Compound, Case, Method, Remark, Initial-state part of the C 1s shift (relative to C bonded to 3 H and F in gaseous CH3F) [eV]
bare Si(100) p(2×2) surface with tilted dimers, "C atom (bonded to 3 H and F) of intact adsorbed CH3F, adsorption density 0.85 nm⁻²", r²SCAN ΔSCF on r²SCAN+rVV10 geometries, not checked against measurements, 1.65